Calculated properties

Within SevenNet-l3i5 (machine-learned potential), rhombohedral LuAl2Ga2N5 (R3m, rhombohedral) (remark: doubtful: the cell is unstable against strain in DFT) is found to have a Hill shear modulus of 47.96 GPa, an E_Hill of 131.5 GPa, an elastic stiffness constant C11 of 290.5 GPa, an elastic stiffness constant C12 of 112.6 GPa, an elastic stiffness constant C13 of 89.10 GPa and an elastic stiffness constant C33 of 363.0 GPa.
Within MACE-MPA-0 (machine-learned potential), ZrSbSe (Immm) is found to have a Hill shear modulus of 35.29 GPa, an E_Hill of 90.35 GPa, a Voigt-Reuss-Hill Poisson ratio ν_VRH of 0.280, a longitudinal sound velocity vl (polycrystalline) of 4.087 km s⁻¹, a vt (polycrystal) of 2.259 km s⁻¹ and a Debye temperature (elastic) of 262.1 K.